Simulation summary

We ran PBE0-D3(BJ)//ωB97X-D3(BJ) on gaseous ReCl (name: rhenium monochloride) (remark: a ground state's spin is unsure) and found that its electronic energy of the septet state with respect to the quintet state is -0.19 eV.

When gaseous Mn(allyl)2⁻ (quintet, anion of: bis(allyl)manganese) is calculated with r²SCAN-D4//ωB97X-D3(BJ) (remark: a ground state's spin is unsure), the electronic energy of the septet state with respect to the quintet state is 0.33 eV.

We ran PBE0-D3(BJ)//ωB97X-D3(BJ) on gaseous FeOCl⁺ (quintet, cation of: chlorooxoiron) and found that its electronic energy of the septet state with respect to the quintet state is 0.41 eV.